Simulation summary

Formula & Space group & System & Theory & Density of states within about 0.4 eV of the Fermi energy [states/eV per atom] \\
\hline
In1 La12 Sn3 & P4/mmm & neutral vacancy on the tin sublattice (V_Sn) (site 2 of 2), 32-site supercell & DFT-PBEsol & 1.294 \\
Au5Ag2Zn5 & C2/m & - & r2SCAN+SOC & 0.277 \\